Simulation summary

otherwise adsorbate-free Si(001)(2×1), band of the antisymmetric Si-H stretch of SiH2 bonded to two Si (one mode per cell) at the reacting site before the step SiH2* → Si* + H2(g) (bridging the two atoms of one dimer (Si and Si)), computational cell 2.4 nm² in area by PBEsol (remark: not checked against measurements) -> out-of-plane IR intensity per cell 0.0 km/mol
α-cristobalite SiO2(101) with 4.9 single silanols per nm², band of the bend of OH bonded to Si (mixed with the motion of the slab's own bonds; Si-O stretch of OH bonded to Si; the higher in wavenumber of 2 such; 3 modes per cell) at the reacting site before the step O-H* + Mo(NtBu)2(NMe2)2 → O-Mo(NtBu)2(NMe2)* + HNMe2, 1.6 nm² cell by r2SCAN+rVV10 (remark: not checked against measurements) -> out-of-plane IR intensity per cell 8.0 km/mol